optB88-vdW//rev-vdW-DF2 run on CO* on O-precovered Rh(111), 9.9 O nm⁻², slab area 1.01 × 10⁻¹⁴ cm² per cell (remark: the same calculation in rev-vdW-DF2 missed its lab check on clean surfaces; the layer rearranges into a higher form than its reference, and a lower one may exist; the search may have missed a lower arrangement of the layer) finished: adsorption energy E_ads (negative = bound) = -1.17 eV, weakening of adsorption relative to the clean surface (positive if weaker) = 0.83 eV
rev-vdW-DF2//r2SCAN+rVV10 run on OH-terminated a-InGaZnO₄, 6.9 OH/nm², etch step *In + *OH + HF(g) + NH3(g) → *In-F + H2O(g) + NH3(g) (HF turning OH into H2O, with NH3 as the proton's relay, with its F going to In), periodic surface cell, 1.16 nm² in area (remark: not checked against measurements; a barrierless path may exist; a better way to the gas may need less; a higher saddle may lie on the way; one patch of a glass that a learned potential made; other bonds change too; the saddle covers only a later part of the step; the surface is metastable, as it has a lower form) finished: effective activation energy Ea,eff (largest uphill climb from any state to a later one, desorption included) = 1.43 eV
DFT (PBEsol) run on θ-TaN (remark: not checked against measurements) finished: spin-summed Fermi surface area = 1.70 Å⁻², average Fermi velocity = 4.36 ×10⁵ m/s, Fermi-level DOS per atom = 0.0345 states/(eV atom)
r2SCAN+rVV10 run on HCl adsorbed on Si(100)-(2×1), with one H on each dimer atom, coverage 0.85 per nm², intact (remark: not checked against measurements) finished: adsorption energy (negative if bound) = -0.17 eV
DFT (r2SCAN) run on Ta at the Σ11 (113)[1-10] symmetric tilt grain boundary in fcc Cu, substituting for Cu, 4.72 solute atoms per nm² finished: d_min(Ta-Cu) = 2.54 Å, Bader charge of the Ta solute = 1.18 e, GB expansion along the plane normal, referenced to the clean GB = 0.23 Å
DFT (r2SCAN) run on GaN (space group P6₃mc, No. 186), (0001) I1 intrinsic stacking fault, ε⊥ = +3% (tension positive), energies as enthalpies at the resulting constant normal stress, period 51 Å (remark: not checked against measurements) finished: calculated band gap of the perfect crystal = 2.036 eV
scalar-relativistic LDA run on single gas-phase pair of neutral Rh and Te atoms, CM-frame energies, classical scattering off the repulsive wall of the lowest electronic state found (remark: not checked against measurements) finished: diffusion cross-section Q⁽¹⁾ at E = 100 eV = 5.25 Å², diffusion cross-section Q⁽¹⁾ at E = 300 eV = 3.47 Å², diffusion cross-section Q⁽¹⁾ at E = 1000 eV = 1.95 Å², diffusion cross-section Q⁽¹⁾ at E = 3000 eV = 1.07 Å²
r2SCAN ΔSCF run on bixbyite In₂O₃ (space group Ia3̄, No. 206), Ga(In)–Oᵢ pair, charge 0, on the In site with 6 O at 2.13 to 2.23 Å, atom: O with 1 O at 1.49 Å, 1 Ga at 1.91 Å and 1 In at 2.27 Å, part of the defect (remark: such values missed their lab check) finished: O 1s core-level shift relative to the perfect crystal = 1.76 eV, initial-state component of the oxygen 1s XPS chemical shift, referenced to the defect-free host = 1.21 eV, ΔEB(O 1s) due to final-state effects (vs. the pristine host) = 0.55 eV
DFT (r2SCAN) run on amorphous In-Zn oxide (In:Zn = 1:1), Zn atom (bonded to 4 O; 3.55 Å from the defect) at interstitial H (charge +1; as a hydroxyl; nearest metals Zn at 2.4 Å, In at 2.5 Å, Zn at 2.6 Å, In at 2.6 Å and In at 2.7 Å) (remark: not checked against measurements; a learned potential made the glass; without the cell's charged background, about 0.2 eV higher per unit of positive charge; with the core hole its sign may differ) finished: initial-state ΔBE(Zn 1s) vs. the Zn mean in the defect-free film = -0.03 eV, defect-induced initial-state shift in the Zn 1s binding energy of the same atom = -0.09 eV
hybrid DFT (HSE06) run on interstitial H near the a-HfO₂/a-SiO₂ interface, 3.8 Å inside a-HfO₂ from interface 1, coordinated by 1 O (q = +1) or 3 Hf (q = -1) (remark: one site in one model; this method missed its lab check) finished: E(+1/-1) − EV, with EV of amorphous HfO₂ = 3.94 eV, depth of the (+1/-1) defect level below the conduction band edge of amorphous HfO₂ = 1.61 eV, E(+1/-1) − EV, with EV of amorphous SiO₂ = 4.71 eV, depth of the (+1/-1) defect level below the conduction band edge of amorphous SiO₂ = 2.76 eV
ωB97X-D3(BJ) run on transition state of the gas-phase protolysis Pt(MeCp)(CH3)3 + CH3OH → Pt(CH3O)(MeCp)(CH3)2 + CH4, singlet pathway finished: Pt-C distance (breaking bond) = 2.35 Å, Pt–C Mayer BO (bond being broken) = 0.43, H-O distance (breaking bond) = 1.30 Å, H–O Mayer BO (bond being broken) = 0.37, d(Pt–O) of the forming bond = 2.17 Å, Mayer bond order between the bond-forming Pt and O atoms = 0.36
harmonic transition-state theory on optB88-vdW//rev-vdW-DF2 run on CH₃OH(ads) → CH₂OH(ads) + H(ads) on Ru(101̄5) at a PhEt precoverage of 1.8 nm⁻², 1.69 nm² cell, PhEt: ethylbenzene (remark: the same calculation in rev-vdW-DF2 missed its lab check on clean surfaces' barriers; any barrier to entering the layer is left out) finished: base-10 logarithm of the reaction probability per incident gas molecule at 300 °C, if not blocked by the layer = -2.1
binary-encounter-Bethe (BEB) theory on Hartree-Fock orbitals with an ωB97M-V threshold run on gaseous NbS, name: niobium monosulfide (remark: not checked against measurements; Hartree-Fock's electronic state may differ from DFT's) finished: peak electron-impact total ionization cross section (TICS) = 10.6 Å², incident electron energy at maximum ionization cross section = 54 eV
scalar-relativistic LDA run on single gas-phase pair of neutral F and Pt atoms, lowest state found, referenced to the free atoms (remark: not checked against measurements; lacks spin-orbit coupling, which matters here) finished: interaction energy ΔE_int at 0.8 Å = 182.5 eV, interaction energy ΔE_int at 0.9 Å = 107.8 eV, interaction energy ΔE_int at 1 Å = 63.00 eV, interaction energy ΔE_int at 1.1 Å = 35.24 eV, interaction energy ΔE_int at 1.2 Å = 18.06 eV, interaction energy ΔE_int at 1.3 Å = 7.624 eV
RPBE//r2SCAN+rVV10 run on hydroxylated anatase TiO₂(001) surface with a terminal OH density of 4.7 nm⁻², reaction OH* + CF3COOH → O2CCF3* + H2O (surface group's replacement), slab model with a 1.28 nm² lateral cell (remark: not checked against measurements; a higher saddle may lie on the way; the saddle covers only a later part of the step) finished: ΔE‡ (from the adsorbed state) = 0.57 eV, transition-state energy relative to the separated reactants = 0.36 eV, reverse barrier from the adsorbed products = -0.11 eV, maximum uphill energy along the full pathway through desorption, from any state to any later one = 0.74 eV
B2GP-PLYP-D3(BJ)//ωB97X-D3(BJ) run on gas-phase DEA reaction SiOF₂ + e⁻ → SiF₂ + O⁻ (remark: not checked against measurements) finished: thermochemical threshold Eth(0 K) = 3.86 eV